Computed values

crystal  symmetry  system  functional  remark  mean electron mass [electron masses]
CaPtO3  P6322  -  DFT (r2SCAN)  doubtful  1.79
CdPb3SSe3  Imm2  -1% strain applied along the [100] axis  mTASK  -  0.35
AgCaScTe3  Cmcm  -  DFT-PBEsol  doubtful: the gap is so narrow that the bands may be inverted  0.59
Ga4AlP5  I-4m2  -  DFT-PBEsol  doubtful  0.34
MgPb4SSe4  I4/m  (001) biaxial strain, ε = +1%  SG4  -  0.19
monoclinic indium tantalate  -  -2% strain applied along the [100] axis  LAK  -  1.13
LiSc2BiO6  R3  -0.75% biaxial strain in the (0001) plane  hybrid DFT (HSE06)  -  0.76
In2Al3P5  R3m  on the lattice of Ga2Al3P5  DFT (r2SCAN)  -  0.34